{"compound": "β-tantalum metal", "space_group": "P4₂/mnm", "system": "-2% uniaxial strain along [001]", "method": "GGA-PBEsol", "strain averaged over the two transverse directions [%]": 0.721}
{"compound": "CdZnHg₂Te₄", "space_group": "P4̄2m", "system": "+2% uniaxial strain along [001]", "method": "GGA-PBEsol", "strain averaged over the two transverse directions [%]": -0.827}